First-principles data

Task: estimate the AM05 result for CaFeSn3 in I4mm.
Answer: density of states N(E) averaged over approximately E_F ± 0.4 eV 0.711 states/eV per atom, degree of spin polarisation around E_F -37.19 % and maximum spin magnetic moment on a single atom 1.442 μB

Task: estimate the GGA-PBEsol result for AsGa₄InSb₄ in R3m.
Answer: bulk modulus 51 GPa

Task: estimate the GGA-PBEsol result for Ag₂Cu₃NiSn₂ in Pm.
Answer: density of states N(E) averaged over approximately E_F ± 0.4 eV 0.369 states/eV per atom

Task: estimate the r²SCAN+D4 result for a neutral Sr interstitial in BaSrSiO4 in P21/m (56-atom cell).
Answer: calculated largest E_g near the Fermi energy 4.989 eV and calculated highest occupied to lowest unoccupied eigenvalue gap 0.288 eV

Task: estimate the r²SCAN+D3(BJ) result for a neutral phosphorus vacancy (site 3 of 8) in Al₅In₃P₈ in R3m (pure-element reservoirs, 48-atom supercell) (remark: doubtful: it includes the strain energy of another functional's geometry).
Answer: formation enthalpy 2.98 eV

Task: estimate the r²SCAN+SOC result for neutral interstitial strontium in AsGeRu₂Sr in I4mm (pure-element reservoirs, 25-atom supercell) (remark: doubtful: it includes the strain energy of another functional's geometry).
Answer: formation enthalpy 4.74 eV

Q: What does GGA-PBEsol give for Ag₂CaO₄Sr in P1̄?
A: The hole effective mass (harmonic mean over directions) is 0.679 m_0, the shear modulus (VRH average) is 39.75 GPa, the E_Hill is 104.9 GPa, the highest Gamma-point phonon wavenumber of the calculated cell is 504.8 cm^-1, the energy relative to the composition-weighted average of SrAgO₂ and CaAgO₂ in their C2/m forms is 4.553 meV/atom and the ν (Hill average) is 0.319.

Q: What does r²SCAN give for Ni2In3 in P-3m1?
A: The density of states N(E) averaged over approximately E_F ± 0.4 eV is 0.332 states/eV per atom.

Task: estimate the HSE result for a selenium substitutional on oxygen in MgOSc₂Zr in P2/m (on 1 of 6 sublattice sites).
Answer: density of states N(E) averaged over approximately E_F ± 0.4 eV 0.513 states/eV per atom

Task: estimate the PET-OMAD-S (machine-learned potential) result for La substituting for Zr in Al4Zr2C5 in R-3m (1 in 8).
Answer: ΔE_sub 3.93 eV

Task: estimate the GGA-PBEsol result for a (112̄0)-oriented C₂GeV₄Zn surface in P6̄m2 (5.9-Å-thick slab).
Answer: density of states N(E) averaged over approximately E_F ± 0.2 eV 0.872 states/eV per atom

Task: estimate the DFT-LDA result for a neutral silver-on-palladium antisite defect in AgCa₄Pd in P4/mmm (pure-element reservoirs, 24-atom supercell).
Answer: formation enthalpy 1.22 eV

Task: estimate the GGA-PBEsol result for a neutral Ga-on-Sb antisite (site 2 of 7) in Ga6AlSb7 in P1 (28-atom cell, from the pure elements).
Answer: formation enthalpy 1.21 eV

Task: estimate the HSE result for a (001) thin film of In₂Zr (slab thickness of about 14 Å).
Answer: electron work function 3.84 eV

Task: estimate the MS2 result for LaGa2 in Cmmm (under -2.4% of biaxial strain in the (11-20) plane).
Answer: density of states N(E) averaged over approximately E_F ± 0.4 eV 0.633 states/eV per atom

Task: estimate the r²SCAN result for a gallium substitutional on phosphorus (site 2 of 2) in α-cadmium diphosphide (on 1 of 16 sublattice sites).
Answer: length of lattice vector a 9.999 angstrom, b 5.439 angstrom, unit-cell edge length c 5.216 angstrom, doped-site bond distance d_avg, averaged over the 2 nearest neighbours 2.298 angstrom and ΔV_atom/V_atom 0.883 %

Q: What does HSE give for a scandium substitutional on chromium in rocksalt chromium nitride in Fm3̄m (on 1 of 16 sublattice sites) (remark: not the ground state)?
A: The density of states N(E) averaged over approximately E_F ± 0.4 eV is 0.041 states/eV per atom, the degree of spin polarisation around E_F is 84.33 %, the net magnetic moment of the simulation cell (spin only) is 45 μB and the maximum spin magnetic moment on a single atom is 2.676 μB.

Task: estimate the PBEsol+D3(BJ) result for CaSnSe2 in P4/mmm.
Answer: bulk modulus 59 GPa

Q: What does SevenNet-0 (machine-learned potential) give for a (100)-oriented AlIrNiY₂ surface in Imm2 (8.3-Å-thick slab)?
A: The surface energy γ is 1.18 J/m^2.

Q: What does r²SCAN give for a (101)-oriented L10 RhV surface (4.3-Å-thick slab)?
A: The mean nearest-neighbour distance is 2.481 angstrom, the film thickness measured between the outermost atomic centers is 2.553 angstrom and the smallest interatomic separation is 2.481 angstrom.

Q: What does HSE give for an iridium substitutional on indium in α-copper indium diselenide (on 1 of 8 sublattice sites) (remark: doubtful: it includes the strain energy of another functional's geometry)?
A: The ΔE_sub is 3.26 eV.

Task: estimate the GGA-PBEsol result for a (100) thin film of Ag₁₂Au₂In₅ (roughly 13 angstroms thick, using the ordered phase's crystallographic axes, outermost indium atoms replaced by tin).
Answer: mean nearest-neighbour distance 2.800 angstrom, thickness between the outermost atoms 12.60 angstrom and minimum distance d_min from a substitution site to any atom in the rest of the slab 2.807 angstrom

Task: estimate the HSE result for a neutral tin-on-aluminum antisite defect in AlHf₅Sn₂ in C2/c (cell size N_atoms = 32).
Answer: density of states N(E) averaged over approximately E_F ± 0.4 eV 0.580 states/eV per atom

Task: estimate the r²SCAN+D3(BJ) result for a neutral tantalum vacancy in Se₁₀Sn₃Ta₂ in P1̄ (cell size N_atoms = 30).
Answer: density of states N(E) averaged over approximately E_F ± 0.4 eV 0.275 states/eV per atom

Q: What does HSE give for an aluminum substitutional on oxygen in FeLa₂LiO₆ in R3̄ (on 1 of 24 sublattice sites) (remark: not the ground state)?
A: The doped-site bond distance d_avg, averaged over the 2 nearest neighbours is 1.803 angstrom and the ΔV_atom/V_atom is 11.84 %.

Q: What does GGA-PBEsol give for a copper substitutional on gold in AuBa in Pnma (on 1 of 16 sublattice sites)?
A: The ΔE_sub is 1.40 eV.

Task: estimate the PET-OMat-S (machine-learned potential) result for a neutral cobalt-on-ruthenium antisite defect (next to 4 Co, 2 Ge, 2 Ru and 6 Si) in Co₃Ge₂Ru₃Si₄ in Amm2 (pure-element reservoirs, 36-atom supercell).
Answer: formation enthalpy 0.36 eV

Task: estimate the HSE result for AsMn₂PPt₁₀ in I4/mmm (remark: doubtful: it includes the strain energy of another functional's geometry).
Answer: formation energy from the elements -0.61 eV/atom

Task: estimate the vdW-DF3-opt2 result for a (110)-oriented PPd₂ surface in Fm3̄m (10.0-Å-thick slab).
Answer: electron work function 4.98 eV

Q: What does HSE12s give for a (110)-oriented Ag₉Cu surface in Pmmm (6.9-Å-thick slab) (remark: doubtful)?
A: The electron work function is 4.41 eV.

Task: estimate the r²SCAN result for CuNb₁₀Rh in C2/m.
Answer: mean Rh–neighbor distance (8 nearest neighbors) 2.794 angstrom and mean Cu–neighbor distance (8 nearest neighbors) 2.807 angstrom

Task: estimate the DFT-LDA result for a (112̄0)-oriented AgSbSn₂ surface in R3̄m (6.3-Å-thick slab) (remark: doubtful).
Answer: density of states N(E) averaged over approximately E_F ± 0.2 eV 0.527 states/eV per atom